{"formula": "(0 1 0)-oriented Ga2AlP3 surface", "sg": "Cc", "case": "11.6 Å thin film", "xc": "HSE06 hybrid DFT", "EA [eV]": 4.06}
{"formula": "(0 1 0)-oriented AgZnGaSe3 surface", "sg": "Cm", "case": "6.0 Å thin film", "xc": "PBEsol+D3(BJ)", "EA [eV]": 4.04}
{"formula": "(0 1 0)-oriented B3NPAs surface", "sg": "Cm", "case": "4.4 Å thin film", "xc": "HSE06 hybrid DFT", "EA [eV]": 4.84}
{"formula": "Pd2Se3", "sg": "Cmcm", "case": "two-dimensional structure, 1-layer-thick film", "xc": "r²SCAN+D3(BJ)", "EA [eV]": 4.37}
{"formula": "(0 0 1)-oriented Zn2ZrF8 surface", "sg": "C2/m", "case": "8.5 Å thin film", "xc": "HSE06 hybrid DFT", "EA [eV]": 2.69}
{"formula": "Be2HgZn3S6", "sg": "C2", "case": "(100) surface, 16.7 Å film", "xc": "sX-LDA", "EA [eV]": 3.79}
{"formula": "TlAt", "sg": "Fm-3m", "case": "(001) surface, 3.5 Å film", "xc": "r²SCAN+rVV10+SOC", "EA [eV]": 3.17}
{"formula": "(1 1 0)-oriented CoAsO4 surface", "sg": "Imma", "case": "4.0 Å thin film", "xc": "r2SCAN meta-GGA", "EA [eV]": 5.53}
{"formula": "(0 1 0)-oriented InGaAl3Sb5 surface", "sg": "Imm2", "case": "4.4 Å thin film", "xc": "r2SCAN meta-GGA", "EA [eV]": 3.82}
{"formula": "(1 0 0)-oriented In5P2As3 surface", "sg": "C2", "case": "4.7 Å thin film", "xc": "HSE06 hybrid DFT", "EA [eV]": 4.12}
{"formula": "ScIn2AlN4", "sg": "I-4", "case": "(100) surface, 9.6 Å film", "xc": "r2SCAN meta-GGA", "EA [eV]": 5.05}
{"formula": "lithium chloride", "case": "thin film exposing the (110) face, ca. 12 Å thick, outermost lithium exchanged for silver", "xc": "r2SCAN meta-GGA", "EA [eV]": 3.88}
{"formula": "(11-20)-oriented CsRbHCl surface", "sg": "R3m", "case": "4.5 Å thin film", "xc": "r2SCAN meta-GGA", "EA [eV]": 0.40}
{"formula": "(11-20)-oriented InAl2NAs2 surface", "sg": "P3m1", "case": "7.7 Å thin film", "xc": "r2SCAN meta-GGA", "EA [eV]": 4.32}
{"formula": "IrSbTe", "sg": "P213", "case": "(001) surface, 12.8 Å film", "xc": "DFT (PBEsol)", "EA [eV]": 4.52}
{"formula": "(1 0 0)-oriented PtGeS surface", "sg": "Pca2_1", "case": "8.8 Å thin film", "xc": "MVS", "EA [eV]": 4.70}